DFT results

Ni$_7$Ir$_3$ [C2/m], (310) surface plane / r2SCAN meta-GGA / surface energy 2.39 J/m2
Sn$_5$Se$_7$ [P2$_1$/m] / r2SCAN meta-GGA / energy of formation -0.42 eV/atom